Simulation summary

the gas-phase protolysis NbH3Cp2 + HCl → NbH3CpCl + CpH
functional: ωB97X-D3(BJ)
d(Nb-C) for the reacting bond of reactant 1: 2.37 Å
Mayer bond order of the first reactant's reacting niobium–carbon bond: 2.02
Hirshfeld charge of Nb in the first reactant: 0.41 e
length of the reacting H–Cl bond in the second reactant: 1.28 Å
Mayer bond order of the reacting H-Cl bond in the second reactant: 0.99

product complex of the gas-phase protolysis NbCp(CO)4 + HI → NbI(CO)4 + CpH, singlet
functional: ωB97X-D3(BJ)
length of the Nb–C bond that is cleaved in the reaction: 2.28 Å
Mayer bond index of the Nb-C bond that the reaction cleaves: 2.27
length of the H–I bond that is cleaved in the reaction: 4.84 Å
Mayer bond index of the H-I bond that the reaction cleaves: 0.00
distance between the Nb and I atoms that become bonded in the reaction: 2.80 Å
Mayer bond order of the new Nb–I bond made by the reaction: 1.02